Calculated properties

Sc3In2N5 [I4/mmm] by DFT-r2SCAN -> E_f -1.25 eV per atom
ThMnAl [Imma], (211) surface by DFT-r2SCAN -> work function φ 3.47 eV
ordered CuSe0.2S0.8 [#164] by r2SCAN+rVV10 -> E_f -0.26 eV per atom
Zr3N4 [C2/m] by DFT-r2SCAN -> E_f -1.79 eV per atom
KBa5Hf4OsTcO18 [#10] by DFT-r2SCAN -> maximum local moment m_max 1.66 μB, energy by which FM order is favored over the best competing order -49.4 meV per magnetic atom
scandium indium oxide ScIn3O3 [#164] by DFT-r2SCAN -> calculated energy gap 0.00 eV
calcium palladium arsenide CaPdAs [#62] by DFT-r2SCAN -> shear elastic modulus 40 GPa, Young modulus 104 GPa
MoZn3 intermetallic [#221] by DFT-r2SCAN -> E_f -0.08 eV per atom
Rh2MnAl intermetallic [#123] by DFT-r2SCAN -> E_f -0.83 eV per atom
lanthanum technetium oxide La4Tc3O12 [#148] by DFT-HSE06 -> atomic volume 12.6 Å³ per atom
ScPtZn2 [Fm-3m], (311) surface by DFT-r2SCAN -> work function φ 3.93 eV
FeN2 [Pa-3] by DFT-r2SCAN -> E_f 0.27 eV per atom